DFT results

At the DFT-PBEsol level, vanadium in an interstitial position in HfO₂ in Pca2₁, #29 (in the lowest-energy configuration along its migration path) (remark: depends on the cell's size; the supercell may bias an open shell's anisotropy; not checked against measurements) shows a lowest diagonal component of the elastic dipole tensor in its principal axes, for charge state +2 and a Fermi level at the valence band edge (positive if it swells the crystal) of 15.9 eV, an elastic dipole P_mid (intermediate eigenvalue, positive for outward expansion of the crystal), charge +2, EF = VBM of 18.8 eV and a most positive principal value of the elastic dipole tensor for charge state +2, Fermi level pinned at the VBM (positive for an expansive defect) of 32.6 eV.